Calculated properties

According to HSE06@PBE, ordered Si$_{0.25}$Ge$_{0.75}$O$_{2}$ (Immm, No. 71) (-2% biaxial strain in the (001) plane) has a calculated E$_{gap}$ of 4.31 eV. According to LAK, Ca$_{2}$ZrSnO$_{6}$ (Amm2, No. 38) (on the lattice of Ca2TiSnO6) has a calculated E$_{gap}$ of 3.51 eV.